First-principles data

At the rev-vdW-DF2 level, an ordered monolayer of the amine C12H27N (R-NH2 → RNH2*, R = dodecyl) on clean Ta(110) single-crystal surface (3.72 molecules per nm², 2 per cell) (remark: this kind of calculation missed its lab check; such changes were mostly too negative) shows a coating-induced work function change of -2.57 eV.
According to rev-vdW-DF2, an ordered monolayer of the phosphonic acid C11H23O3P (R-PO(OH)2 → RPO3H* + ½ H2, R = undec-10-enyl) on clean Rh(111) single-crystal surface (4.6 molecules per nm², 2 per cell) (remark: this kind of calculation missed its lab check; such changes were mostly too negative) has a coating-induced work function change of -1.54 eV.
At the optB88-vdW on rev-vdW-DF2 geometries level, an ordered monolayer of the sulfonic acid C4H10O3S (R-SO3H → RSO3* + ½ H2, R = butyl) on clean Cu(100) single-crystal surface (4.51 molecules per nm², 2 per cell) (remark: this kind of calculation missed its lab check; such changes were mostly too negative; noisy by about 0.05 eV) shows a coating-induced work function change of -1.16 eV.
According to BEEF-vdW on rev-vdW-DF2 geometries, an ordered monolayer of the carboxylic acid C7H6O2 (R-COOH → RCOO* + H*, R = phenyl, H* on a surface anion) on bare wurtzite ZnO(10-10) (2.39 molecules per nm², 2 per cell) (remark: this kind of calculation missed its lab check; such changes were mostly too negative) has a change in work function after coating, taken as the vacuum-level step with band bending neglected of -0.74 eV.